DFT results

DFT-PBEsol predicts that an Au dopant on a Pt site in monoclinic Ca3Pt2Ga4 [C2/m] (on 1 of 6 sublattice sites) has a near-Fermi-level density of states (DOS, window half-width ≈ 0.4 eV) of 0.488 states/eV per atom.
HSEsol gives the (100) facet of orthorhombic In4GaP4As [Imm2] (8.2 Å thin film) an EA of 3.76 eV.
DFT-r2SCAN predicts that a Ga dopant on a Zn site in tetragonal Ba2Zn2AsSbF2 [P4mm] (on 1 of 8 sublattice sites) (remark: doubtful) has a substitution energy E_sub of 0.37 eV.
DFT (LDA) gives rhombohedral Cs2K3CuBi2 [R3m] (remark: doubtful: it includes the strain energy of another functional's geometry) a Cs5CuBi2–K5CuBi2 mixing energy (R-3m endmembers as reference) of -13.28 meV atom⁻¹.
r2SCAN+rVV10 predicts that monoclinic TaW3S3Se5 [Cm] has a near-Fermi-level density of states (DOS, window half-width ≈ 0.4 eV) of 0.284 states/eV per atom.
PET-OMat-S (machine-learned potential) predicts that the (110) facet of tetragonal Ag4TeSe5 [I4/m] (18.5 Å thin film) has a surface energy γ of 0.29 J/m2.
DFT-r2SCAN predicts that an In dopant on a Mg site in rhombohedral Ba2Mg3Zn [R-3m] (on 1 of 12 sublattice sites) has a near-Fermi-level density of states (DOS, window half-width ≈ 0.4 eV) of 0.830 states/eV per atom.
GW (G0W0 from r2SCAN) gives tetragonal Ti2NiPtGe2 [P-4m2] a theoretical bandgap of 0.79 eV.
r2SCAN+D3(BJ) gives the (100) facet of tetragonal In4PAs2Sb [I-42m] (9.2 Å thin film) a surface energy γ of 1.10 J/m2.
DFT-PBEsol predicts that a Mn dopant on a Ti site in hexagonal TiS [P-6m2] (on 1 of 18 sublattice sites) has a substitution energy E_sub of 2.54 eV.
r2SCAN+D3(BJ)-ATM gives a neutral W vacancy defect (next to 2 S and 4 Se) in monoclinic TaW3S5Se3 [Pm] (24-atom supercell) (remark: doubtful: the average over energy may be far from the value at the Fermi level itself, and can even change the other way) a near-Fermi-level density of states (DOS, window half-width ≈ 0.4 eV) of 0.115 states/eV per atom.
PBEsol+DMFT gives Co substituting for Al in MoSi2-type Au2Al [I4/mmm] (1 in 9) a maximum dynamically screened moment of a d shell in the paramagnetic state of 1.561 Bohr magnetons and a largest equal-time local magnetic moment of any d shell of 1.779 Bohr magnetons.
DFT-r2SCAN gives monoclinic Pd3PtGe2 [C2/c] a volume of 15.7 Å^3/atom.
DFT-r2SCAN gives the (111) facet of cubic PtCu3 [Pm-3m] (8.5 Å thin film) an average nearest-neighbor distance of 2.574 Å, a slab thickness d between the centres of the outermost atoms of 6.364 Å and a shortest interatomic contact of 2.561 Å.
DFT-PBEsol gives MgIrGe [P-62m] a second-order elastic constant C44 of 45.58 GPa, a Poisson's ratio (Voigt–Reuss–Hill average) of 0.336, a longitudinal wave speed cL in a polycrystal of 4.756 km/s, an isotropic aggregate VS of 2.363 km/s and a ΘD (elastic) of 314.7 K.
SOGGA gives the (001) facet of tetragonal TiNi4P2 [P42/mnm] (3.5 Å thin film) a work function φ of 4.76 eV.
DFT-HSE06 predicts that the (001) surface of CoVO4 [C2/m] (5.9 Å film) has a theoretical bandgap of 1.59 eV.
OFR2 predicts that a Si dopant on a Co site in PdCoO2 delafossite (on 1 of 7 sublattice sites) has a near-Fermi-level density of states (DOS, window half-width ≈ 0.4 eV) of 0.353 states/eV per atom.
SevenNet-l3i5 (machine-learned potential) gives a neutral As vacancy defect in tetragonal Sr5BiAs2 [I4/mcm] (32-site supercell, all Δμ = 0 relative to the elemental phases) an E_form of 2.92 eV.
MACE-MPA-0 (machine-learned potential) gives TiMn2Ga5 [I4/mmm] (remark: without LO-TO splitting) a highest Γ-point phonon frequency of 231 cm-1.
r2SCAN+D4 predicts that tetragonal Ag8Al [I4/mmm] (remark: doubtful: it includes the strain energy of another functional's geometry) has an E_form of -0.01 eV per atom.
DFT (LDA) predicts that the (101) facet of tetragonal Sc3ZnAl2 [P4/mmm] (12.5 Å thin film) has a near-Fermi-level density of states (DOS, window half-width ≈ 0.2 eV) of 0.875 states/eV per atom.
HSE12 gives neutral antisite Se on the Te sublattice in a sheet of Hf3S2SeTe3 (36-atom supercell) (remark: doubtful) an EA of 4.55 eV.
DFT-PBEsol gives an Al dopant on a Ga site in tetragonal Ba2GaBi5 [I4mm] (on 1 of 4 sublattice sites) (remark: doubtful) a near-Fermi-level density of states (DOS, window half-width ≈ 0.4 eV) of 0.510 states/eV per atom.